Calculated properties

Crystal  Space group  Case  Functional  WF [eV]
YZr4N4  I4/m  (110) surface, ending in ZrN over N  r2SCAN meta-GGA  2.1
Pd₃Ti₂ (001) surface  Cmcm, orthorhombic  top layer Pd3Ti2, then Pd3Ti2  r2SCAN meta-GGA  4.3
Ir₃Y₅ (10-10) surface  P6₃/mcm, hexagonal  top layer YIr, then Y  r2SCAN meta-GGA  3.1
double perovskite CaO₆ReSr₂ (010) surface  -  top layer O, then O and Sr  r2SCAN meta-GGA  3.2